Computed values

Formula; Symmetry; System; Functional; Remark; Result
AsTe; Fm-3m; -; LDA; -; computed band gap E_g 0.00 eV
IrGa2; P-62m; In substituting for Ga (12-fold site), 1 in 18; PBEsol; -; substitution energy E_sub 0.97 eV
ordered Zr0.5Ti0.5N; I4_1/amd; neutral nitrogen monovacancy, 32-atom supercell; MS-B86bl; -; average DOS within approximately ±0.4 eV of the Fermi level 0.412 states/eV per atom
Ca3ZnO; R-3m; chlorine atom occupying an oxygen lattice site, 1 of 7 replaced; LDA; -; average DOS within approximately ±0.4 eV of the Fermi level 0.657 states/eV per atom
Rh2Cu5; P-1; zinc atom occupying a copper lattice site (next to 8 Cu and 4 Rh), 1 of 20 replaced; r2SCAN; -; average DOS within approximately ±0.4 eV of the Fermi level 0.877 states/eV per atom
Hf3Cu2Zn3; P-62m; silver atom occupying a copper lattice site, 1 of 6 replaced; HSE06; -; average DOS within approximately ±0.4 eV of the Fermi level 0.564 states/eV per atom
CuNiO2(100) slab; C2/m; 9.7-Å-thick slab; HSE06; doubtful: this k-mesh is coarse for a metal; electron affinity χ 3.23 eV
Au3Cu2Ge; P4/mmm; Sb substituting for Ge, 1 in 4; PBEsol; doubtful; average DOS within approximately ±0.4 eV of the Fermi level 0.341 states/eV per atom
ZrHgS2; R-3m; -; MVS; -; computed HOMO-LUMO gap 0.000 eV
Fe3Ga; -; (10-10) slab, t ≈ 13 Å, outermost Fe atoms replaced with Co; r2SCAN; -; total magnetic moment per atom 1.85 Bohr magnetons per atom
CoTi2Ge2(100) slab; P4/mbm; 12.1-Å-thick slab; HSE06; -; average DOS within approximately ±0.2 eV of the Fermi level 0.331 states/eV per atom
CrFe2Rh3; Cmmm; -; r2SCAN; -; "average DOS within approximately ±0.4 eV of the Fermi level 1.071 states/eV per atom; spin polarization near E_F -2.25 %; largest local spin magnetic moment μ_spin 3.104 μ_B"
CaCuW2O8; P-1; phosphorus atom occupying an oxygen lattice site (site 4 of 4), 1 of 32 replaced; PBEsol; -; "total magnetization of the cell 3 μ_B; largest local spin magnetic moment μ_spin 0.514 μ_B"
Zn6STe5; Pm; Al substituting for Zn (site 5 of 6), 1 in 12; PBEsol; -; "computed largest spacing between adjacent energy levels near the Fermi level 0.849 eV; computed HOMO-LUMO gap 0.000 eV"
Mo2Si; I4/mcm; neutral interstitial oxygen atom, 24-atom supercell; HSE06; -; average DOS within approximately ±0.4 eV of the Fermi level 0.475 states/eV per atom
AuSn3Sb(010) slab; P2_1/c; 4.5-Å-thick slab; rev-vdW-DF2; -; electron work function 4.43 eV
La3Pd2Ag; R-3c; neutral silver-on-palladium antisite, 24-atom supercell; HSE06; -; average DOS within approximately ±0.4 eV of the Fermi level 0.758 states/eV per atom
TiAu2Sn; P4/mmm; -; OFR2; -; average DOS within approximately ±0.4 eV of the Fermi level 0.682 states/eV per atom
TiSnS2Se2; P-3m1; -; PBEsol+SOC; -; computed HOMO-LUMO gap 0.000 eV
Sr4Zn2SbP3; Cm; -; BEEF-vdW; -; computed band gap E_g 0.73 eV
Bi3Se4; R-3m; gallium atom occupying a bismuth lattice site (site 2 of 2), 1 of 12 replaced; r2SCAN+rVV10; -; average DOS within approximately ±0.4 eV of the Fermi level 0.290 states/eV per atom
CaGa2Sn; Pnma; -; r2SCAN; -; "lattice parameter a 7.256 angstrom; b lattice parameter 4.610 angstrom; c lattice constant 11.30 angstrom"
Hf3Ge2; P4/mbm; Na substituting for Hf (4-fold site), 1 in 18; PBEsol; -; average DOS within approximately ±0.4 eV of the Fermi level 0.578 states/eV per atom
Hf3Pd3Bi2Sb; P-6; -; N12; doubtful: the cell and its end members may not have kept one structure; ΔH_mix relative to HfPdSb (P-62m) and HfPdBi (P-62m) -11.02 meV/atom
GaS; R-3m; hafnium atom occupying a gallium lattice site, 1 of 14 replaced; r2SCAN+D3(BJ); -; substitution energy E_sub 0.77 eV
theta-Al2O3; -; germanium atom occupying an aluminum lattice site (4-fold site), 1 of 24 replaced; PBEsol; -; "total magnetization of the cell 1 μ_B; largest local spin magnetic moment μ_spin 0.157 μ_B"
MgLa2Ga2; P4/mbm; Li substituting for Ga, 1 in 12; PBEsol; -; substitution energy E_sub 1.25 eV
Hf2Ta3Nb2C7; R-3m; -; r2SCAN+SOC; -; average DOS within approximately ±0.4 eV of the Fermi level 0.278 states/eV per atom
MoNi2Zn; -; (110) film, about 7 Å thick, with W for the outermost Mo; PBEsol; -; average DOS within approximately ±0.2 eV of the Fermi level 0.692 states/eV per atom
Na2UO3; C2/m; -; CHGNet 0.3.0 (machine-learned potential); -; cell volume per atom 14.5 Å³/atom
InAl2BAs4; R3m; neutral boron-on-arsenic antisite (next to 3 Al and 1 In), 32-atom supercell; LDA; -; computed HOMO-LUMO gap 0.000 eV
TiCo3Al2; Cmmm; -; PBEsol; -; heat of formation -0.60 eV/atom